Simulation summary

At the r2SCAN meta-GGA level, BaZrV<sub>2</sub>O<sub>8</sub> in P-3m1 shows an average electron effective mass of 1.14 mₑ.